Calculated properties

Q: What does r2SCAN linear response, mean field give for SrCaCo<sub>2</sub>N<sub>2</sub> [Pmmm, no. 47] (transition: Néel)?
A: The mean-field T_N from linear-response exchange constants is 1356 K.

Task: estimate the r2SCAN linear response, mean field result for NaFeAs [P4/nmm, no. 129].
Answer: mean-field T_N from linear-response exchange constants 337 K

Q: What does r2SCAN linear response, mean field give for La<sub>3</sub>Mn<sub>2</sub>N<sub>5</sub> [Immm, no. 71]?
A: The mean-field T_N from linear-response exchange constants is 848 K.

Q: What does r2SCAN linear response, mean field give for K<sub>2</sub>ZnNiF<sub>6</sub> [P4/mmm, no. 123]?
A: The mean-field T_N from linear-response exchange constants is 155 K.

Q: What does r2SCAN linear response, mean field give for CsReCl<sub>4</sub> [C2/c, no. 15] (transition: Néel)?
A: The mean-field T_N from linear-response exchange constants is 418 K.

Task: estimate the r2SCAN linear response, mean field result for K2RhF4 [I4/mmm].
Answer: mean-field T_N from linear-response exchange constants 139 K

Task: estimate the r2SCAN+U linear response result for Fe2CrO3F3 [R-3] (transition: Néel).
Answer: mean-field T_N from linear-response exchange constants 634 K, Weiss temperature from linear-response exchange parameters -550 K and energy width of the spin-wave dispersion from a linear-response (LR) calculation 96 meV

Task: estimate the r2SCAN linear response, mean field result for KRuO<sub>3</sub> [R-3, no. 148] (transition: Néel).
Answer: mean-field T_N from linear-response exchange constants 984 K

Q: What does r2SCAN linear response, mean field give for Sr<sub>3</sub>FeSbO<sub>7</sub> [I4mm, no. 107]?
A: The mean-field T_N from linear-response exchange constants is 769 K.

Q: What does r2SCAN+U linear response give for Li<sub>4</sub>Ni<sub>3</sub>O<sub>3</sub>F<sub>4</sub> [I4/mmm, no. 139] (transition: Néel)?
A: The mean-field T_N from linear-response exchange constants is 383 K, the Weiss temperature from linear-response exchange parameters is -312 K, the energy width of the spin-wave dispersion from a linear-response (LR) calculation is 114 meV and the spin-wave velocity v<sub>sw</sub> from linear-response theory is 39.6 km/s.

Task: estimate the r2SCAN linear response, mean field result for FeVF<sub>6</sub> [P4/mmm, no. 123].
Answer: mean-field T_N from linear-response exchange constants 491 K

Q: What does r2SCAN linear response, mean field give for Cs<sub>2</sub>NaWCl<sub>6</sub> [Fm-3m, no. 225] (transition: Néel)?
A: The mean-field T_N from linear-response exchange constants is 14 K.

Q: What does r2SCAN linear response, mean field give for CsMnFeP<sub>2</sub> [Cmme, no. 67] (transition: Néel)?
A: The mean-field T_N from linear-response exchange constants is 2067 K.

Task: estimate the r2SCAN linear response, mean field result for Na2OsTaO6 [P21/c] (transition: Néel).
Answer: mean-field T_N from linear-response exchange constants 1025 K

Q: What does r2SCAN linear response give for CsFeO<sub>2</sub> [I-42d, no. 122]?
A: The mean-field T_N from linear-response exchange constants is 1626 K.

Q: What does r2SCAN linear response, mean field give for KPdF<sub>3</sub> [I4/mcm, no. 140]?
A: The mean-field T_N from linear-response exchange constants is 973 K.

Q: What does r2SCAN linear response, mean field give for LiMnP [P4/nmm]?
A: The mean-field T_N from linear-response exchange constants is 1434 K.

Q: What does PBE+U linear response, mean field give for RbCoCl<sub>3</sub> [P4/mmm, no. 123] (transition: Néel)?
A: The mean-field T_N from linear-response exchange constants is 308 K.

Q: What does r2SCAN linear response give for VO<sub>2</sub>(M1)?
A: The mean-field T_N from linear-response exchange constants is 177 K.

Task: estimate the r2SCAN linear response, mean field result for KNiFeF<sub>6</sub> [P4mm, no. 99].
Answer: mean-field T_N from linear-response exchange constants 485 K

Task: estimate the r2SCAN linear response, mean field result for MoI<sub>2</sub>Cl [Cmcm, no. 63].
Answer: mean-field T_N from linear-response exchange constants 511 K

Task: estimate the r2SCAN linear response, mean field result for BaFe<sub>4</sub>O<sub>7</sub> [P6<sub>3</sub>/m, no. 176].
Answer: mean-field T_N from linear-response exchange constants 1355 K

Task: estimate the r2SCAN linear response, mean field result for NiAs-type MnSe (transition: Néel).
Answer: mean-field T_N from linear-response exchange constants 631 K

Q: What does PBE+U linear response, mean field give for CaVHO2 [P4/mmm] (transition: Néel)?
A: The mean-field T_N from linear-response exchange constants is 659 K.

Task: estimate the r2SCAN linear response, mean field result for CoFeF<sub>6</sub> [P4/mmm, no. 123].
Answer: mean-field T_N from linear-response exchange constants 782 K

Q: What does r2SCAN linear response give for NaFeO2 [Pna21] (transition: Néel)?
A: The mean-field T_N from linear-response exchange constants is 1522 K, the Weiss temperature from linear-response exchange parameters is -1442 K, the energy width of the spin-wave dispersion from a linear-response (LR) calculation is 173 meV and the spin-wave velocity v<sub>sw</sub> from linear-response theory is 51.9 km/s.

Q: What does r2SCAN linear response give for VTcI<sub>6</sub> [Fdd2, no. 43] (transition: Néel)?
A: The mean-field T_N from linear-response exchange constants is 457 K.

Q: What does r2SCAN linear response, mean field give for Mn<sub>3</sub>Se<sub>2</sub>S [Cmcm, no. 63] (transition: Néel)?
A: The mean-field T_N from linear-response exchange constants is 657 K.

Q: What does r2SCAN linear response, mean field give for Sr<sub>2</sub>NiTeO<sub>6</sub> [I4/m, no. 87] (transition: Néel)?
A: The mean-field T_N from linear-response exchange constants is 96 K.

Q: What does r2SCAN linear response, mean field give for K<sub>2</sub>NiBr<sub>3</sub>Cl [Immm, no. 71]?
A: The mean-field T_N from linear-response exchange constants is 542 K.

Task: estimate the r2SCAN linear response, mean field result for La<sub>2</sub>FeAlO<sub>6</sub> [P2<sub>1</sub>/c, no. 14] (transition: Néel).
Answer: mean-field T_N from linear-response exchange constants 700 K

Q: What does r2SCAN linear response, mean field give for LiVF<sub>3</sub> [R-3, no. 148] (transition: Néel)?
A: The mean-field T_N from linear-response exchange constants is 558 K.